formula & system & functional & remark & half the slab's total excess 2D stress along the 5.27 Å lattice vector (tensile positive) [N/m] & half the slab's total excess 2D stress perpendicular to the 5.27 Å lattice vector (tensile positive) [N/m] & absolute in-plane excess shear stress per surface parallel to the 5.27 Å cell edge [N/m] \\
\hline
unsupported 8-cation-layer (011) slab cleaved from ferroelectric o-ZrO$_2$ (Pca21) & polar axis along c, 3 O per surface replaced by 2 F each, per 38 Å² cell & r2SCAN+rVV10 & not checked against measurements; includes the effect of the field from its faces' net charge & -0.32 & 0.40 & 0.38 \\